First-principles data

PET-OMAD-S (machine-learned potential) predicts that Sc5PdGa4 in P4/mmm (remark: without LO-TO splitting) has a maximum zone-center phonon frequency (no LO-TO splitting) of 249 cm-1. MACE-MPA-0 (machine-learned potential) gives INa2O6Sc in R-3 (remark: without LO-TO splitting) a maximum zone-center phonon frequency (no LO-TO splitting) of 732 cm-1.